Computed values

formula, case, functional, remark, result
gas-phase reaction Cr(Me-amd)3 + H2O → Cr(OH)(Me-amd)2 + HMe-amd, "Me-amd: N,N'-dimethylacetamidinato", transition-state theory on ωB97M-V//PBE0-D3(BJ), not checked against measurements; the saddle lies below the separated products; a lower saddle may have been missed; the barrier from the reactants' complex may be much higher, log10 of the pseudo-first-order rate constant in s⁻¹ at 100 Pa of co-reactant and 200 °C -1.4; log10 of the pseudo-first-order rate constant in s⁻¹ at 100 Pa of co-reactant and 300 °C -0.8; log10 of the pseudo-first-order rate constant in s⁻¹ at 100 Pa of co-reactant and 400 °C -0.4
a-Ga-Zn-O (cation ratio Ga:Zn = 1:5), "O atom (bonded to 4 Zn at 1.92 to 2.07 Å), quenched, defect-free, sample ID 6", HSE06 on r2SCAN geometries, such values missed their lab check; a learned potential made the glass, ¹⁷O quadrupolar coupling constant C_Q 2.92 MHz
Zn_3 cluster on monolayer MoS₂, lowest-energy non-flat-lying structure, r2SCAN+rVV10, "the heaped form may be barely stable, or a saddle", shortest intracluster Zn–Zn distance 2.52 Å; distance to the nearest surface S atom 2.64 Å; net Bader charge of the cluster 0.50 e; net Hirshfeld spin moment of the cluster 0.0 μB; energy to detach the cluster from the support with its shape held frozen (positive if bound) 0.64 eV
neutral complex [Mo(H₃SiO₄)(OH)₃(H₂O)] in water, "trigonal bipyramidal, triplet, ligand bound by 1 O, protonated at O ×3; ligand, in any protonation state: silicate", B3LYP-D4/C-PCM with no outer waters, -, r(O–H) for the most positive H 0.972 Å; vibrational ZPE 295.1 kJ mol⁻¹; coordination number of Mo 5